We ran PBE0-D3(BJ)//ωB97X-D3(BJ) on the gas-phase ligand exchange TaH3Cp2 + AlCl3 → TaH3CpCl + AlCpCl2 (remark: not checked against measurements) and found that its transition-state enthalpy at 298 K (relative to the separated reactants, singlet path, step 2 of 2) is 65.7 kJ/mol.

When As-site-doped BAs (F-43m) with 5.7×10²⁰ O atoms per cm³ (1.56% of that sublattice) (host at its undoped r2SCAN lattice constants, regularly spaced neutral dopants with local mm2 symmetry, without spin-orbit effects) is calculated with DFT (r2SCAN) (remark: not checked against measurements; another form is close in energy, and other methods may prefer it; the conduction band edge is ill-defined), the shift on doping of the lowest level into which the conduction band edge splits (minority spin) is -0.242 eV, the spectral weight of the lowest level into which the conduction band edge splits (minority spin) is 28 %, the shift on doping of the second-lowest level into which the conduction band edge splits (minority spin) is 0.044 eV, the spectral weight of the second-lowest level into which the conduction band edge splits (minority spin) is 27 %, the shift on doping of the third-lowest level into which the conduction band edge splits (minority spin) is 0.216 eV and the spectral weight of the third-lowest level into which the conduction band edge splits (minority spin) is 41 %.

When selenium-site nitrogen in zinc-blende ZnSe in F-43m, cubic (charge -1, atom: Zn with 1 N at 1.96 Å and 3 Se at 2.55 Å, 2.0 Å from the defect) is calculated with HSE06 ΔSCF on r²SCAN geometries (remark: such values missed their lab check, which had only other elements), the core-level Zn 2p binding-energy shift (relative to the perfect crystal) is -0.70 eV.

When the reaction Si-O + H2 → Si-H + H-O of one molecule with one Si-O bond in normal-density SiO2 continuous random network generated by bond switching (single typical site: bond length 1.62 Å, Si under attack with 4 O neighbors, departing O with 2 Si neighbors and a bond angle of 127°) is calculated with r²SCAN+rVV10 (remark: barely checked against measurements; the glass is a bond-switching model; probably about 0.2 eV too low, to judge by coupled cluster on molecules), the transition-state energy (relative to the free gas and the empty glass) is 2.66 eV and the activation barrier (from the molecule's lowest state beside the bond) is 2.68 eV.

When an O atom (bonded to 1 In, 1 Ga and 1 Zn at 1.82 to 2.14 Å) (the higher in coupling of 2 such) in a-InGaZnO (In:Ga:Zn = 3:2:1) (defect-free quenched configuration #6) is calculated with HSE06 on r²SCAN geometries (remark: such values missed their lab check; a learned potential made the glass; the sign means little, as η is near 1), the quadrupole coupling C_Q of ¹⁷O is 4.75 MHz.

We ran LDA on r²SCAN+rVV10 geometries on a free-standing wurtzite (P6_3mc) ZnO(0001) slab with 7 cation layers (2×2 cell, with 2 × (OH⁻ added on the positive face and H⁺ added on the negative face), doped with 1 Ga for Zn and 1 N for O per 36 Å² cell, dopants in the outermost cation layer at the polarization's positive face) (remark: not checked against measurements) and found that its solution energy (taking up β-Ga2O3 and NH3 and giving off wurtzite ZnO and H2O) is 1.075 eV per Ga.

When a Zn atom (bonded to 5 O; to 4 O without the defect; 3.86 Å from the defect) at an O vacancy (charge 0; the missing O was bonded to 2 In and 2 Zn; nearest metals Zn at 1.5 Å, Zn at 1.6 Å, In at 2.3 Å, In at 2.6 Å and Zn at 2.9 Å) in amorphous In-Zn oxide (In:Zn = 1:2) is calculated with HSE06 on r²SCAN geometries (remark: such values missed their lab check; a learned potential made the glass), the quadrupole coupling C_Q of ⁶⁷Zn is -12.6 MHz.

We ran HSE06 (relaxed in HSE06) on an interstitial N2 molecule in a-InGaZnO of composition In:Ga:Zn = 2:1:2 (at the edge of a void, where it stays intact as N2 at net charge 0, neither N attached to a metal, electron chemical potential at the CBM, N2 gas reservoir) (remark: a learned potential made the glass; not checked against measurements; without dispersion; one site in one model; includes a lasting rearrangement of the glass) and found that its formation energy (charge 0) is 1.47 eV.

When vanadium (V, which isn't a vacancy) on In's site in bixbyite In2O3 in Ia-3 (charge 0, spin 1, on the In site with 6 O at a mean 2.19 Å, about C2 symmetry) is calculated with r²SCAN on HSE06 geometries, the net spin on all the In atoms is 0.04 electrons, the net spin on all the O atoms is 0.09 electrons and the net spin on all the V atoms is 1.87 electrons.

When intact adsorbed HCOOH on Cl-covered m-HfO2(-111) surface with 2.3 nm⁻² terminal and 6.9 nm⁻² bridging Cl (adsorbate coverage of 0.76 per nm²) is calculated with r²SCAN on r²SCAN+rVV10 geometries, the shift of the vacuum level by the adsorbate (relative to the adsorbate-free surface) is -0.52 eV.

We ran rev-vdW-DF2//r²SCAN+rVV10 on the reaction Hf* + 4 F* + H2O(g) → Hf vacancy + HfF3(OH)(g) + HF(g) at a top Hf atom (originally bonded to 6 F) on HfF4 (100) surface (1.52 nm² surface cell) (remark: r2SCAN+rVV10 missed its lab check on which materials etch) and found that its overall reaction energy per atom removed is 3.17 eV.

We ran r²SCAN on HSE06 geometries on zirconium-site tantalum next to oxygen-site nitrogen in baddeleyite (ZrO2) (charge +1, spin 1/2, on the O site with 3 Zr at a mean 2.09 Å, about C1 symmetry, nucleus: Zr with 6 O at 2.06 to 2.25 Å and 1 N at 2.18 Å, 2.18 Å from the atom with the most spin) (remark: hardly checked against measurements for such a metal; this charge is never the stable one; the isotropic part is numerically unsure by about 3 MHz; the isotropic part lacks core polarization; in a test radical the isotropic part was over 25% off the all-electron value) and found that its isotropic ⁹¹Zr hyperfine coupling a is 12.9 MHz.

We ran CCSD(T)//ωB97X-D3(BJ) on the gas-phase dissociative electron attachment e⁻ + Si(CH2SiMe3)F3 → Si(CH2SiMe3)F2 + F⁻ (remark: not checked against measurements) and found that its thermochemical threshold energy at 0 K is 3.75 eV.

When Ni on In's site in zinc-blende InP in F-43m (net spin 3 μB at charge 0 and 2 μB at charge -1) is calculated with DFT (r2SCAN), the mass-weighted displacement ΔQ between the charge states (0/-1) is 2.17 amu^½ Å and the largest displacement of an atom between the charge states (0/-1) is 0.12 Å.

We ran r²SCAN+rVV10 on one CH4 molecule on free-standing monolayer h-BN with a 13-atom hole (the three rings about one B) whose 9 rim atoms each carry one H (in its physisorption well on the way in) and found that its distance of its centre of mass from the sheet's mid-plane is 1.03 Å, its lateral distance of its centre of mass from the defect's centre is 0.08 Å, its Bader charge of the molecule is 0.00 e, its shortest distance from the molecule's H to the sheet's H is 2.42 Å, its shortest distance from the molecule's C to the sheet's H is 3.06 Å and its longest C-H bond length in the molecule is 1.092 Å.

We ran r²SCAN on HSE06 geometries on oxygen-site sulfur next to gallium-site indium in β-Ga2O3 in C2/m, monoclinic (charge +1, spin 1/2, on the O site with 3 Ga at a mean 1.91 Å and the Ga site with 6 O at a mean 2.00 Å, about C1 symmetry, nucleus: Ga with 3 O at 1.81 to 1.83 Å and 1 S at 2.23 Å, 2.23 Å from the atom with the most spin) (remark: this charge is never the stable one) and found that its quadrupole coupling eQVzz/h of ⁶⁹Ga is 28.9 MHz and its net spin on the atom (in its Voronoi cell) is -0.001 electrons.

We ran r²SCAN+rVV10 on one NH3 molecule in amorphous As2Se3 network (lowest-energy interstitial site of one cell, centre 2.2 Å from the nearest pristine host atom, shortest contact with the host N···As 2.38 Å) (remark: not checked against measurements; a learned potential made the glass; counted from a lower form of the glass) and found that its solution energy (from the free gas, negative if bound) is -0.60 eV and its zero-point correction to the solution energy is 0.09 eV.

When CH3 adsorbed on Rh(111) precovered with 1.9 (EtCp) per nm² (1.57 nm² cell) is calculated with optB88-vdW//rev-vdW-DF2 (remark: the same calculation in rev-vdW-DF2 missed its lab check on clean surfaces), the adsorption energy (negative if bound) is -1.98 eV.

When the etch step (*Ge)2GeF2 + HCl(g) → (*Ge)GeClF2 + *GeH (HCl breaking the Ge-Ge back bond; once the site has reacted with 1 F2) on Ge(111) whose top-layer Ge atoms each carry one F (1.25 nm² surface cell) is calculated with r²SCAN+rVV10 (remark: not checked against measurements; an adsorbed atom starts beneath the surface; other bonds change too), the reaction energy (from the separated reactants to the product) is -0.06 eV.

When a bilayer of GaSe-type GaInSe2 (Se-Ga-In-Se from the bottom) on SnSe2 in AbC CbbC stacking (anion positions in capital letters, lowest plane first, strained to remove the lattice mismatch) is calculated with HSE06-D3(BJ) on r²SCAN+rVV10 geometries (remark: not checked against measurements), the electrostatic potential step (vacuum above minus below) is -245.5 mV.

When an O atom (bonded to 2 In and 1 Ga; 3.77 Å from the defect) at interstitial H (charge +1; as a hydroxyl; nearest metals Ga at 2.4 Å, Ga at 2.5 Å, In at 2.5 Å, Ga at 2.6 Å and In at 2.8 Å) in amorphous InGaO_x (In/Ga = 1/2) is calculated with DFT (r2SCAN) (remark: not checked against measurements; a learned potential made the glass; without the cell's charged background, about 0.2 eV higher per unit of positive charge; with the core hole its sign may differ), the initial-state O 1s binding-energy shift (relative to its element's mean in the defect-free film) is -0.18 eV and the initial-state O 1s binding-energy shift (relative to the same atom without the defect) is 0.10 eV.

When vacancy-assisted titanium migration in PtAl2 in Fm-3m, cubic (substituting for Al, as a complex with a vacant Al site) is calculated with DFT (r2SCAN), the Bader charge of Ti (in the lowest state) is 1.54 e, the magnetic moment of Ti (in the lowest state) is 0 μB, the relaxation volume (in the lowest state) is -3.3 Å³, the shortest Ti-Pt distance (in the lowest state) is 2.50 Å and the shortest Ti-Al distance (in the lowest state) is 2.96 Å.

When the band of the Al-O stretch of O bonded to Al, Ga and In (mixed with the Ga-O stretch of O bonded to Al, Ga and In; the higher in wavenumber of 2 such; one mode per cell) at the reacting site after the step O-H* + O-AlMe2* → (O)2AlMe* + CH4 (earlier: AlMe3 monomer binds at O-H and loses Me as CH4) on a-InGaZnO4 terminated by OH at an areal density of 6.9 nm⁻² (cell area 1.2 nm²) is calculated with rev-vdW-DF2 (remark: not checked against measurements; one small patch, and a learned potential made the glass; the product may have lower forms), the infrared intensity (per cell, field normal to the surface) is 40 km/mol.

We ran r²SCAN ΔSCF on a Ga atom (with a share of the trapped electrons; neighbours O at 1.86, 1.87 and 2.00 Å; nearest metal Ga at 2.47 Å; 1.52 Å from the defect) at an O vacancy (charge 0; the missing O was bonded to 3 Ga; nearest metals Ga at 1.5 Å, Ga at 1.7 Å, Ga at 2.5 Å, Ga at 3.3 Å and Ga at 3.5 Å) in a-InGaZnO (In:Ga:Zn = 1:4:1) (remark: not checked against measurements; a learned potential made the glass) and found that its core-level Ga 2p binding-energy shift (relative to its element's mean in the defect-free film) is -0.40 eV.

We ran LAK on r²SCAN geometries on an H atom (neighbours Zn at 1.58 Å (which has 3 O), In at 1.95 Å (5 O); nearest O at 2.54 and 2.85 Å) at interstitial H (charge -1; as H on metal; nearest metals Zn at 1.6 Å, In at 1.9 Å, Zn at 2.4 Å, Zn at 3.1 Å and Zn at 3.4 Å) in amorphous InZnO_x (In/Zn = 1/3) (remark: such values missed their lab check, which had only other elements; a learned potential made the glass; usually not the lowest form at this charge) and found that its quadrupole coupling C_Q of ²H is 0.091 MHz and its field-gradient asymmetry η is 0.14.

When Sc-doped monoclinic HfO2 (P21/c) with Sc on 6.25% of cation sites and charge-compensating vacancies on 1.56% of O sites (coherent with the (111) plane of the polar phase at -1% biaxial strain, in its own most stable orientation, one SQS supercell (Hf30Sc2O63)) is calculated with DFT (LDA) (remark: not checked against measurements; the monoclinic phase is strongly distorted), the energy relative to the polar Pca21 film is 35.9 meV per formula unit.

We ran LAK on r²SCAN geometries on a Ga atom (with a share of the trapped electrons; neighbours O at 1.89, 1.93 and 1.94 Å; nearest metal Zn at 2.68 Å; 1.66 Å from the defect) at an O vacancy holding one H (charge -1; as H on metal; the missing O was bonded to 1 In, 1 Ga and 2 Zn; nearest metals Ga at 1.7 Å, Zn at 1.9 Å, Zn at 1.9 Å, In at 2.6 Å and Ga at 3.2 Å) in a-InGaZnO (In:Ga:Zn = 4:2:3) (remark: such values missed their lab check; a learned potential made the glass; metals trap two of the electrons, and in HSE06 such forms are almost never as stable as charge +1) and found that its quadrupole coupling C_Q of ⁷¹Ga is -17.8 MHz and its field-gradient asymmetry η is 0.56.

We ran TASK on r²SCAN geometries on Ge (Fd-3m) doped with 0.781 at.% substitutional V (3.4×10²⁰ cm⁻³) (neutral dopants arranged periodically, fixed undoped r2SCAN cell, without spin-orbit interaction, Ec evaluated at L) (remark: not checked against measurements) and found that its dopant scattering potential for holes (rms matrix element times cell volume, between states 0.48 Å⁻¹ apart and 0.28 eV from the band edge) is 65 eV Å³.

When an ordered monolayer of the sulfonic acid C4H10O3S (R-SO3H → RSO3* + ½ H2, R = butyl) on unmodified gold (111) (molecules packed at 4.58 per nm², 1 to a cell) is calculated with rev-vdW-DF2 (remark: not checked against measurements; without the herringbone reconstruction), the reaction energy per molecule (from the uncoated surface and the gas, negative if favourable) is -0.39 eV, the reaction energy per area (from the uncoated surface and the gas, negative if favourable) is -1.8 eV/nm² and the work function of the uncoated surface is 5.44 eV.

When an B atom occupying an Ti site in amorphous Ti35Al15N50 (sample mean, one value per site) is calculated with DFT (r2SCAN) (remark: not checked against measurements; a learned potential made the glass; some hops differ from the host atom's; only 2 sites gave a value; sites were chosen for an easy hop of the host's atom), the binding energy to a neighbouring Ti vacancy (positive if they attract) is 0.42 eV.

When the formation of the BH(NiPr2)⁺/H⁻ ion pair in electron collisions with free BH2(NiPr2) molecules is calculated with r²SCAN-D4//ωB97X-D3(BJ) (remark: not checked against measurements), the thermochemical threshold energy at 0 K is 9.52 eV.

When a shorted capacitor of polar (Pca21) HfO2 (001) between Mo(110) electrodes (8 cation planes thick, bcc Mo strained to fit the film, abrupt single-domain model, polarization counted from cubic fluorite, with 1/2 O added for each outermost cation at its top interface, polarized away from the top interface) is calculated with RPBE on r²SCAN+rVV10 geometries (remark: the same calculation in HSE06 missed its lab check), the electron barrier (interface that the polarization points away from) is 1.63 eV, the electron barrier (interface that the polarization points toward) is 2.22 eV, the hole barrier (interface that the polarization points away from) is 2.96 eV and the hole barrier (interface that the polarization points toward) is 2.37 eV.